amorphous InGaZnO_x (In/Ga/Zn molar ratio 1/3/6), Zn atom (bonded to 4 O; to 5 O without the defect; 2.31 Å from the defect) at an O vacancy (charge 0; the missing O was bonded to 2 Ga and 2 Zn; nearest metals Ga at 1.5 Å, Zn at 1.6 Å, Zn at 2.3 Å, Ga at 2.7 Å and Ga at 3.5 Å) | HSE06 on r2SCAN geometries (remark: such values missed their lab check; a learned potential made the glass) | quadrupole coupling C_Q of ⁶⁷Zn -21.3 MHz
gas-phase protolysis W((CH3)3CN)2(N(CH3)2)2 + CH3OH → W((CH3)3CN)2(N(CH3)2)(CH3O) + HN(CH3)2 | r2SCAN-D4//ωB97X-D3(BJ) (remark: the same calculation in ωB97M-V missed its lab check on transition metals' reaction enthalpies) | reaction enthalpy at 298 K -29.2 kJ/mol
W_2 on graphene, lowest-energy non-flat-lying structure | r2SCAN+rVV10 | shortest W-W distance within the cluster 2.14 Å | shortest distance to a surface C atom 2.39 Å | net Bader charge on the cluster 0.42 e | net Hirshfeld spin moment on the cluster 0.6 μB | adhesion energy against the free cluster frozen in this shape (positive if bound) 1.13 eV
bare, unpassivated (111) Cu₂O, O atom (bonded to H and C, and to Cu of the surface; donating an H bond to O) of intact adsorbed MeOH, adsorption density 0.81 nm⁻² | r2SCAN on r2SCAN+rVV10 geometries (remark: another termination may be more stable; the surface is metastable, as it has a lower form; includes a rearrangement of the slab) | Bader charge of O (ground state) -1.21 e | Bader charge of O (with the core hole, counting its charge) -0.80 e | adsorbate's gain of Bader electrons with the core hole (which overstates the charge transfer) 0.25
cubic yttrium oxide (Ia3̄), F substitutional on O paired with an interstitial H atom, charge -1, spin 1/2, about C1 symmetry, nucleus: F with 4 Y at 2.35 to 2.46 Å and 1 H at 2.48 Å, part of the defect, 2.35 Å from the atom with the most spin | PBEsol on HSE06 geometries (remark: in a test radical the isotropic part was over 25% off the all-electron value) | isotropic ¹⁹F hyperfine coupling a 17.6 MHz | axial ¹⁹F hyperfine coupling b (A∥ = a + 2b) 1.94 MHz
bare m-ZrO₂(1̄11) surface, ordered monolayer of the phosphonic acid C11H26NO3P (R-PO(OH)2 → RPO3H* + H*, R = 11-aminoundecyl, H* on a surface anion) | r2SCAN+rVV10 on rev-vdW-DF2 geometries (remark: not checked against measurements; a small difference, which magnifies errors; at one density or more, a proton has passed between the heads, so the equation gives their average form; at one density or more, protons moved, so the layer isn't quite the equation's product) | reaction energy per added molecule (on going from 2.25 to 4.51 per nm², negative if favourable) -2.8 eV
substitutionally Br-doped w-CdS (P6_3mc), Br on 6.25% of the S sites, 1.2×10²¹ cm⁻³, neutral dopants in a periodic supercell, lattice constants fixed at the undoped r2SCAN+rVV10 values, without SOC | LAK on r2SCAN geometries (remark: the same calculation in HSE06 missed its lab check) | optical effective mass along c (undoped host with as many electrons in rigid bands) 0.490 m_e | optical effective mass perpendicular to c (undoped host with as many electrons in rigid bands) 0.518 m_e
bare Si(100), with buckled dimers (p(2×2)), one impact of a neutral 12 eV H atom, incident along the normal, on a line that passes 1.79 Å from Si at the top and 0.84 Å from Si 1.4 Å below the top, slab at 0 K | r2SCAN molecular dynamics (remark: not checked against measurements; the slab is thin for this impact; one trajectory, not a mean) | number of the slab's bonds left broken 0.00
decomposition of surface-bound CH₃CH₂I to surface-bound CH₂CH₂I and H on Mo(110) with 5.3 coadsorbed I atoms per nm², 1.12 nm² of surface per periodic cell | harmonic transition-state theory on rev-vdW-DF2 (remark: this method missed its lab check on clean surfaces' barriers; the barrier may be too high, as the path starts above the reactants' lowest state; any barrier to entering the layer is left out; the saddle is mainly another motion than the bond's breaking; further bonds break past the saddle) | log10 of the reaction probability per collision from the gas (300 °C, if the layer doesn't block it) -1.5
H-containing amorphous SiOCN (11 at.% H, simulated as Si₄₀O₄₀N₁₈C₁₀H₁₄), reaction Si-O + H2S → Si-SH + H-O of one molecule with one Si-O bond, at one 1.68 Å bond picked for a low product, with the attacked Si bonded to 2 O, 1 N and 1 C, and the leaving O to 2 Si at an angle of 153° to the bond | r2SCAN+rVV10 (remark: this method missed its lab check on reaction energies; the glass is a bond-switching model) | free energy of reaction (each gas at 1 bar, 25 °C) 0.38 eV | free energy of reaction (each gas at 1 bar, 400 °C) 0.99 eV | free energy of reaction (each gas at 1 bar, 900 °C) 1.75 eV
V_O near the a-HfO₂/a-SiO₂ interface, 5.6 Å into the amorphous HfO2 from interface 2, total charge +1, reaction: H in the O vacancy → the vacancy + H on a nearby anion | r2SCAN + transition-state theory with a kT/h prefactor (remark: one path at one site in one model; not checked against measurements) | log10 of the zero-point-corrected forward rate per second (at 125 °C) -26.7 | log10 of the zero-point-corrected forward rate per second (at 400 °C) -10.3
shorted metal-ferroelectric-metal structure of Pca2_1 Hf₀.₅Zr₀.₅O₂(111) with Ru(0001) as top and bottom electrodes, 6 cation planes thick, ordered alloy, hcp Ru strained to fit the film, abrupt single-domain model, polarization counted from cubic fluorite, with Sc in place of all the outermost cations and 1/2 O removed for each outermost cation at its top interface, polarized away from the top interface, at the interface that the polarization points toward | r2SCAN+rVV10 (remark: not checked against measurements) | areal density of contacts from the film's Hf to the electrode's Ru 13.3 per nm² | shortest length of contacts from the film's Hf to the electrode's Ru 3.01 Å | mean length of contacts from the film's Hf to the electrode's Ru 3.31 Å